Computed values

KNaCo₄Se₄ (space group C2/m) ((001)-plane biaxial strain: +0.75%) was studied in DFT-PBE, where its magnetic moment equals 0.42 μB/atom.

Within DFT-PBE, GeSi₇ (space group Pm) is found to have a mean distance from the Ge site to its 4 nearest neighbours of 2.410 Å.